DFT results

NaLuBi$_2$O$_6$ [R3] was studied in HSE06, where its theoretical E$_g$^dir equals 1.800 eV.
Al$_4$SnSiSe$_2$ [I$\bar{4}$] was studied in B3LYP (remark: doubtful: it includes the strain energy of another functional's geometry), where its Al$_2$SiSe–Al$_2$SnSe mixing energy (I$\bar{4}$2d endmembers as reference) equals 12.84 meV atom⁻¹.
Within PET-OMat-S (machine-learned potential), Cd$_2$Hg$_2$SSe$_2$Te [Amm2] is found to have a bulk modulus K of 41 GPa.
Within r2SCAN, scheelite-type zirconium orthogermanate is found to have a lattice parameter a of 4.873 Å, a lattice parameter c of 10.59 Å, a D$_{calc}$ of 6.017 g/cm3, an average nearest-neighbour interatomic distance of 1.833 Å, a minimum first-shell coordination distance d$_{min}$ of Ge of 1.771 Å and a longest center-to-vertex distance in the Ge coordination polyhedron of 1.771 Å. Experimentally, it has a = 4.87, c = 10.57 Å (scheelite type).